Calculated properties

Q: What does HISS give for a regular As-As bond near the Al$_2$O$_3$/As-terminated GaAs(001) interface (1.0 Å into the GaAs from interface 1, the upper As-terminated (001) face of GaAs against Al2O3, total charge 0, reaction: among the atoms of As-As + HF, a step that breaks As-H and forms As-H) (remark: one path at one site in one model; a more direct path may be much lower; not checked against measurements)?
A: The energy of the transition state with respect to the neutral site plus free HF is -0.23 eV.